Simulation summary

According to PBEsol ΔSCF on r2SCAN geometries, the zinc vacancy neighboring a gallium-on-zinc antisite (V_Zn–Ga_Zn) in IGZO (P2/m, #10) (Ga and Zn ordered in rows, charge -1, atom: Ga with 5 O at 1.88 to 2.03 Å, part of the defect) (remark: such values missed their lab check, which had only other elements) has a Ga 2p core-level shift relative to the perfect crystal of -0.23 eV.